First-principles data

[DFT (r2SCAN)] rhombohedral VRu3 in R-3m: enthalpy of formation = -0.04 eV atom⁻¹
[DFT (r2SCAN)] cubic Na16W7TeO32(100) surface in P-43m: surface energy γ = 0.54 J/m²
[hybrid DFT (HSE06)] orthorhombic Cs3NbTe4 in Pnma: atomic volume = 48.7 Å3/atom
[DFT (r2SCAN)] cubic Ba4Zn3Al4Si16(210) surface in P-43n: surface energy γ = 0.89 J/m²
[DFT (r2SCAN)] YIrO5 in C2/c: magnetic moment per atom = 0.00 μB/atom
[DFT (r2SCAN)] trigonal NiPt2 in P-3m1: incompressibility = 234 GPa
[r²SCAN+rVV10] 2H-vanadium disulfide: density = 3.59 g/cm^3, signed distance to the hull of all other phases (positive above) = 14 meV atom⁻¹, cohesive energy (E_coh) = 4.75 eV atom⁻¹
[r²SCAN+rVV10] Ba2Bi3SbO12 in P-31m: magnetic moment per atom = 0.00 μB/atom
[hybrid DFT (HSE06)] monoclinic Al8CrW11O48 in P2: calculated direct gap E_g^dir = 4.22 eV, calculated band-gap energy (incl. SOC) = 4.22 eV
[r²SCAN+rVV10] cubic cesium sodium bismuth chloride (Cs2NaBiCl6) in Fm-3m: hole self-trapping energy = 0.63 eV, position of the hole polaron level relative to the valence band edge = 1.46 eV
[DFT (r2SCAN)] hexagonal RbBa11Th4Au24Zn8 in P6/mmm: atomic volume = 27.0 Å3/atom
[DFT (r2SCAN)] rhombohedral LiCa3PtO6 in R-3c: density = 5.27 g/cm^3, cohesive energy (E_coh) = 5.08 eV atom⁻¹, N(E_F) = 0.376 per eV per atom
[r²SCAN+D4] VO2F·H2O in P1: incompressibility = 33 GPa
[r²SCANh] triclinic AgPbCu15Zn7Sn8S32 in P1: calculated E_g = 1.07 eV
[DFT (r2SCAN)] monoclinic La2AlN3(023) surface in C2/c: surface energy γ = 1.22 J/m²
[hybrid DFT (HSE06)] orthorhombic lanthanum ferrite: calculated E_g = 3.66 eV
[DFT (r2SCAN)] monoclinic LiSr7Ir16O48 in Cm (remark: the magnetic order is undecided): magnetic moment per atom = 0.02 μB/atom
[r²SCAN+rVV10] tetragonal CdZn2Sn3N6(110) surface in I-42d: E_vac − E_VBM = 5.53 eV
[DFT (r2SCAN)] orthorhombic YCu8 in Immm: modulus of rigidity (G) = 46 GPa, modulus of elasticity = 123 GPa
[hybrid DFT (HSE06)] Ruddlesden-Popper barium orthoplumbate in I4/mmm: calculated direct gap E_g^dir = 3.28 eV, density = 7.37 g/cm^3 [experimental value: density 7.34 g/cm³ (tetragonal)]
[DFT (LDA)] tetragonal Pt5PbBi in I4/mmm: density = 18.93 g/cm^3, N(E_F) = 0.43 per eV per atom
[DFT (r2SCAN)] trigonal HfAl4C4 in P-3m1: enthalpy of formation = -0.41 eV atom⁻¹
[DFT (r2SCAN)] orthorhombic Zr16Au17In15 in Fmm2: atomic volume = 22.7 Å3/atom
[DFT (r2SCAN)] tetragonal Mg2Ir2Ga in I4/mmm: density = 10.78 g/cm^3, signed distance to the hull of all other phases (positive above) = 73 meV atom⁻¹, cohesive energy (E_coh) = 4.55 eV atom⁻¹, N(E_F) = 0.16 per eV per atom